Simulation summary

[DFT-PBEsol] SmCoSb2 (P4/nmm, #129), (101) facet, 7.8 Å slab: magnetic moment = 1.44 μB/atom
[DFT-r2SCAN] ZnSb2 (P21/c), (001) surface, 8.6 Å film: specific surface energy = 0.47 J/m²
[PBEsol+SOC] HfFeGe (I4/mmm, #139), (100) facet, 3.7 Å slab: specific surface energy = 2.29 J/m²
[DFT-r2SCAN] HgZn3STe3 (P3m1, #156), (11-20) facet, 6.4 Å slab: specific surface energy = 0.16 J/m²
[DFT-HSE06] Cs4PtO4 (C2/m, #12), (010) facet, 9.9 Å slab: valence band maximum below the vacuum level = 4.07 eV
[DFT-HSE06] Ba3MnN3 (P63/m, #176), (0001) facet, 13.6 Å slab: theoretical Eg = 0.00 eV
[DFT-HSE06] MgCdS2 (Pmmn, #59), (010) facet, 13.2 Å slab: theoretical direct band gap = 2.276 eV
[RS-DDH] ScAlN2 (Pmc21, #26): theoretical widest gap in the density of states around EF = 2.988 eV, theoretical E_LUMO − E_HOMO = 2.988 eV
[DFT-PBEsol] ZnHfN2 (R-3m, #166), (11-20) facet, 13.2 Å slab: CBM depth below vacuum = 2.95 eV
[DFT-r2SCAN] Ag2In2S3Se (C2, #5), substitutional Ga impurity at the In site, substituted fraction x = 1/12: unit-cell edge length a = 12.83 Å, b = 5.903 Å, c lattice constant = 5.985 Å, average nearest-neighbor distance at the 4-coordinate dopant site = 2.331 Å, change in cell volume per atom = -1.044 %
[DFT-r2SCAN] Cu2HgSiTeS3 (Cm, #8): theoretical Eg = 0.51 eV
[MS1] TiTa6W5 (Immm, #71), neutral Ti-on-Ta antisite (next to 1 Ti and 7 W), 24 atoms/cell: average DOS within approximately ±0.4 eV of the Fermi level = 0.945 states/eV per atom
[DFT-HSE06] MnS5F (P1, #1), isolated sheet, layer count 1: average DOS within approximately ±0.2 eV of the Fermi level = 0.247 states/eV per atom, spin polarization near the Fermi level = 40.13 %, highest spin moment of any atom = 4.074 μ_B
[OFR2] Zr3Ir4 (R-3), Zn substituting for Ir (14-fold site), 1 in 16: average DOS within approximately ±0.4 eV of the Fermi level = 0.623 states/eV per atom
[DFT-r2SCAN] PtCu6Zn (P-6m2), Cd substituting for Cu (site 1 of 2), 1 in 18: unit-cell edge length a = 5.205 Å, c lattice constant = 4.273 Å, average nearest-neighbor distance at the 12-coordinate dopant site = 2.675 Å, change in cell volume per atom = 2.827 %
[DFT-HSE06] CuZn3InS5 (P1), Ga substituting for Zn (site 6 of 6), 1 in 12: theoretical widest gap in the density of states around EF = 1.926 eV, theoretical E_LUMO − E_HOMO = 0.000 eV
[r²SCAN+D4] Sr2BN2F (Pnma, #62), substitutional In impurity at the Sr site (9-fold site), substituted fraction x = 1/16: total spin magnetic moment of the cell = 1 μ_B, highest spin moment of any atom = 0.153 μ_B
[DFT-r2SCAN] RhPd2Cu9 (P4/mmm, #123): unit-cell edge length a = 3.661 Å, c lattice constant = 11.03 Å
[DFT-PBEsol] SnGeTe3, isolated sheet (remark: doubtful: the average over energy may be far from the value at the Fermi level itself, and can even change the other way): average DOS within approximately ±0.4 eV of the Fermi level = 0.388 states/eV per atom
[r²SCAN+rVV10] Ru2AlP (Cmcm, #63), (100) facet, 4.6 Å slab: specific surface energy = 2.56 J/m²
[DFT-HSE06] Cd2HgTe3 (Cc), Pb substituting for Hg, 1 in 6: theoretical widest gap in the density of states around EF = 0.806 eV, theoretical E_LUMO − E_HOMO = 0.806 eV
[DFT-r2SCAN] Cd4S3Se (R3m), neutral Se vacancy (site 1 of 2), 48-atom cell: theoretical widest gap in the density of states around EF = 1.230 eV, theoretical E_LUMO − E_HOMO = 1.230 eV
[DFT-r2SCAN] YB (Cmcm, #63), neutral missing B atom, 36 atoms/cell: mean radial displacement of the defect's first coordination shell (positive outward) = 0.194 Å, largest displacement of a host atom = 0.200 Å
[HISS+SOC] Bi2Sb2Se3Te3 (P2/m, #10), isolated sheet, layer count 1: CBM depth below vacuum = 5.11 eV